According to r2SCAN on HSE06 geometries, V_Si-V_C in 3C-SiC in F-43m (3C stacking, S = 1 center with charge 0, roughly C_3v-symmetric) has a N↑ − N↓ summed over all C atoms of 1.91 electrons and a N↑ − N↓ summed over all Si atoms of 0.09 electrons.